- (11-20)-oriented ordered CdS0.2Se0.4Te0.4 surface (space group R3m), 4.5 Å thick film: PW91 EA 3.57 eV
- (11-20)-oriented Al2O3 surface (space group R-3), 9.6 Å thick film: r²SCAN+D4 EA 3.23 eV; vs measured: Al2O3 (phase not stated): electron affinity = 1.35 eV
- (11-20)-oriented K2PtC2 surface (space group P-3m1), 5.1 Å thick film: DFT-r2SCAN mean nearest-neighbor separation 2.007 angstrom, z_max − z_min of the slab's atomic positions 3.240 angstrom, min. internuclear distance 1.269 angstrom
- L12 Fe3Ga (space group Pm-3m), (111) surface, 4.2 Å film: DFT-PBEsol mean nearest-neighbor separation 2.430 angstrom, z_max − z_min of the slab's atomic positions 2.674 angstrom, min. internuclear distance 2.376 angstrom
- (10-10)-oriented L11 NiCu surface (space group R-3m), 3.6 Å thick film: DFT-PBEsol workfunction 4.94 eV
- (001)-oriented monoclinic GaAlO3 surface (space group C2/m), 11.1 Å thick film: HSE06@PBE EA 4.33 eV
- ZrTi3O8 (space group Cmmm): rigid-ion Morse (force field) average volume per atom 11.0 Å^3/atom
- rhombohedral graphite (C) (space group R-3m), neutral interstitial Li, biaxially strained by -0.75% in the (0001) plane, supercell of 32 atoms, pure-element chemical potentials: DFT-PBE (remark: doubtful: it includes the strain energy of another functional's geometry) formation energy 0.28 eV
- rutile SnO2 (space group P42/mnm), (110) surface, 10.1 Å film: DFT-r2SCAN (remark: doubtful: it includes the strain energy of another functional's geometry) surface energy γ 1.42 J/m^2
- (001)-oriented YNbO4 surface (space group P2/c), 10.5 Å thick film: DFT-r2SCAN calculated bandgap energy 3.94 eV; vs measured: bulk YNbO4 (C2/c): optical gap = 4.4 eV (luminescence excitation spectrum)
- (100)-oriented RuCoSi2 surface (space group P21), 9.2 Å thick film: DFT-PBE D(E) averaged from about 0.2 eV below to about 0.2 eV above EF 0.504 states/eV per atom, largest atomic spin magnetic moment 0.000 μB
- Hf3MoN2 (space group C2): rSCAN D(E) averaged from about 0.4 eV below to about 0.4 eV above EF 0.483 states/eV per atom